| Compound | Case | Method | Remark | Segregation energy at the most stable site, relative to the most stable site in bulk Rh (negative = bound) [eV] |
|---|---|---|---|---|
| N at the (221)[11̄0] Σ9 STGB of fcc Rh | areal solute density 1.15 atoms/nm² | RPBE | the same calculation in r2SCAN missed its lab check | -0.95 |